With PBE, we obtain for Ge3Ni3PtSi (space group Pm) (remark: doubtful: it includes the strain energy of another functional's geometry) a ΔEf of -0.38 eV per atom.
With MACE-MPA-0 (machine-learned potential), we obtain for HfZrCoP (hafnium zirconium cobalt phosphide) (space group Pm) a ΔEf of -0.94 eV per atom.
With optB88-vdW, we obtain for Al3N8P3 (space group R-3m) (remark: doubtful: it includes the strain energy of another functional's geometry) a ΔEf of -0.97 eV per atom.
With PBEsol, we obtain for Sm2CuS4 (samarium copper sulfide) (space group I4/mmm) a ΔEf of -1.32 eV per atom.
With PBEsol, we obtain for CuBiS2 (copper bismuth sulfide) (space group P3m1) a ΔEf of -0.13 eV per atom. When CuBiS2 (Pnma) is measured, the formation enthalpy is -138.2 kJ/mol (298 K, EMF).
With LAK, we obtain for GeO4Zn3 (space group R3m) (remark: doubtful: it includes the strain energy of another functional's geometry) a ΔEf of -1.54 eV per atom.
Calculations on LaYRu4As4 (lanthanum yttrium ruthenium arsenide) (space group C2/m) with PBE yield a ΔEf of -0.72 eV per atom.
Calculations on Ge7C (space group Amm2) with SevenNet-l3i5 (machine-learned potential) yield a ΔEf of 0.29 eV per atom.